rev-vdW-DF2 predicts that an ordered monolayer of the alkene C13H26 (Ge-H* + R-CH=CH2 → Ge-CH2CH2R*, R = undecyl) on H/Ge(100)-(2×1) (1 H on each dimer atom) (3.13 molecules per nm², 1 per cell) (remark: this kind of calculation missed its lab check) has a monolayer thickness (from the uncoated surface's top atom to the molecules', not counting H) of 10.3 Å.
r²SCAN+rVV10 gives SF6 adsorbed on bare GaN(10-10) (coverage 1.01 per nm², intact) (remark: at best metastable, as a reacted form is lower in r2SCAN+rVV10) a net Bader charge on the adsorbate of -0.04 e and a vacuum level shift on adsorption of -0.34 eV.
ωB97M-V//ωB97X-D3(BJ) predicts that gaseous AlMe2(OCH2CF3) (name: dimethyl(2,2,2-trifluoroethoxo)aluminium) has a C 2p share of the orbital emptied by vertical ionization of 68 %, a O 2p share of the orbital emptied by vertical ionization of 13 %, a Al 3p share of the orbital emptied by vertical ionization of 6 %, a H 1s share of the orbital emptied by vertical ionization of 6 %, a C 2s share of the orbital emptied by vertical ionization of 4 % and a root-mean-square radius of the orbital emptied by vertical ionization of 2.0 Å.
HSE06 on r²SCAN geometries gives a Zn atom (bonded to 4 O at 1.94 to 1.98 Å) in amorphous InGaZnO4 of low density (5.53 g/cm³) (defect-free, quenched sample 6) (remark: such values missed their lab check; a learned potential made the glass) a quadrupole coupling C_Q of ⁶⁷Zn of -8.1 MHz.
HSE06 ΔSCF on r²SCAN+rVV10 geometries predicts that an N atom (in C6H18HfN3; bonded to 2 C and Hf, and to Hf of the surface; one of 2 alike) of the adsorbed product of the step Hf(NMe2)4 → Hf(NMe2)3* + NMe2* on bare monoclinic HfO2(-111) (coverage 0.76 per nm²) (remark: its lab check passed, but had no case like this; the product may have lower forms) has a core-level N 1s binding energy (from the vacuum level of the adsorbate-free surface, calibrated to one measured line) of 403.36 eV.
HISS gives O_i point defect near the interface of a-Al2O3 on a-InGa3Zn2O8 (0.9 Å into the amorphous InGa3Zn2O8 from interface 2, bonded to 1 Al + 1 In + 1 O at charge +2, bonded to 1 Ga + 1 In + 1 Zn at charge -2) (remark: one site in one model; shallow levels aren't counted; includes a wider rearrangement of the stack; the defect moves or rebonds away from this site; its depth differs with its charge) a stable charge with the Fermi level at the VBM of amorphous InGa3Zn2O8 of 2 e and a stable charge with the Fermi level at the CBM of amorphous InGa3Zn2O8 of -2 e.
rev-vdW-DF2//r²SCAN+rVV10 gives the reaction [C5H4N]* + Hf(NMe2)4 → NMe2* + [C5H4N]Hf(NMe2)3* (Hf(NMe2)4 = tetrakis(dimethylamido)hafnium) at a full inhibitor layer of pyridine (bound by pyridine → C5H4N* + ½ H2; 4.6 per nm²) on Mo(110) (clean surface) (1.54 nm² cell) (remark: not checked against measurements; a structure isn't fully relaxed; from a constrained structure, not a true saddle) a transition-state energy (relative to the separated reactants) of 3.19 eV and an activation barrier (from the adsorbed state) of 3.78 eV.
rev-vdW-DF2//r²SCAN+rVV10 gives the removal of one surface atom as H2O(g) on initially bare monoclinic ZrO2(-111), after adsorbing 1.5 HBr per nm² (1.33 nm² cell) (remark: not checked against measurements; an upper bound) a removal energy (at the easiest site found, with any ligands taken from the surface) of 2.49 eV.
rev-vdW-DF2//r²SCAN+rVV10 gives the reaction [C6H6N]* + RuCp2 → C5H5* + [C6H6N]Ru(C5H5) (RuCp2 = bis(cyclopentadienyl)ruthenium) at a full inhibitor layer of aniline (bound by aniline → C6H6N* + ½ H2; 5.4 per nm²), less one molecule per cell, on Cu(111) (clean surface) (1.48 nm² cell) (remark: not checked against measurements) a reaction energy (from the separated reactants to the separated products) of 2.41 eV.
PBE0-D3(BJ)/SMD//B3LYP-D4 predicts that the aqueous cleavage of the Ga-P bond of Ga(OH)2(H2O)-PH2 (a cluster model of GaP) by HF2⁻ (3 further explicit waters, etchant at 1 mol/L, a path on which the metal first binds the new group) (remark: this method missed its lab check; the metal has fewer neighbors than in many solids, so may react far more easily than its film; the metal may hold too few waters; ωB97M-V's barriers on metals are below measured ones) has a Gibbs energy barrier at 25 °C (largest rise from the reactants or any minimum reached first, even off the path) of 66.9 kJ/mol and a log10 of the Eyring rate per bond in s⁻¹ (25 °C, 1 mol/L of etchant) of 1.1.
r2SCAN predicts that a pair made of a vacant nitrogen site and a vacant aluminum site in 2H-aluminium nitride (charge 0, atom: Al with 3 N at 1.80 to 1.82 Å, 2.3 Å from the defect) has a Bader charge of Al (ground state) of 2.32 e and a change in the Bader charge of Al (from the perfect crystal) of -0.08 e.
rev-vdW-DF2 with spin-orbit coupling predicts that a 4-layer stack of BN in Ab Ba Ac Ca stacking (sites lettered from the bottom, anions in capitals) (remark: not checked against measurements) has a valence band maximum relative to the vacuum above (at 0.95 of the way from Γ to K) of -5.897 eV, a share of the valence band maximum on layer 1 from the bottom of 63 %, a share of the valence band maximum on layer 2 from the bottom of 37 %, a share of the valence band maximum on layer 3 from the bottom of 1 %, a share of the valence band maximum on layer 4 from the bottom of 0.00 % and a conduction band minimum relative to the vacuum above (at M) of -1.730 eV.
vdW-DF2 gives SiH3(NiPr2) on clean Ru(0001) (coverage 0.99 per nm², intact) (remark: the same calculation in r2SCAN+rVV10 missed its lab check; at best metastable, as a reacted form is lower in r2SCAN+rVV10) an adsorption energy (negative if bound) of -0.58 eV.
LDA predicts that polar orthorhombic (Pca21) HfO2 with Mg on 3.12% of the cation sites and compensating vacancies on 1.56% of the O sites ((111) film at +1% biaxial strain, one quasi-random Hf31MgO63 cell, uniform polarization reversal through the tetragonal structure) (remark: the same calculation in r2SCAN+rVV10 missed its lab check; the tetragonal structure is distorted; real films switch at far lower fields) has an intrinsic coercive field from the path's steepest slope (forward) of 15.9 MV/cm and an intrinsic coercive field from the path's steepest slope (backward) of 14.5 MV/cm.
r²SCAN-D4/SMD//B3LYP-D4 with 12 explicit outer waters predicts that the loss of H⁺ from the C2H5N4⁺ cation to give neutral C2H4N4 in water (ligand, in any protonation state: 3-amino-1,2,4-triazole) (remark: the method's mean absolute error on like measurements is 2.0 log units) has a pKa at 25 °C of 3.6.
PBEsol gives La-doped antipolar orthorhombic Pbca HfO2 with 6.25% La on the cation sites and 1.56% charge-compensating O vacancies on the O sites (stress-free, one quasi-random Hf30La2O63 cell) (remark: not checked against measurements) a shortest edge of the pseudocubic cell of 5.020 Å, a middle edge of the pseudocubic cell of 5.091 Å and a longest edge of the pseudocubic cell of 5.247 Å.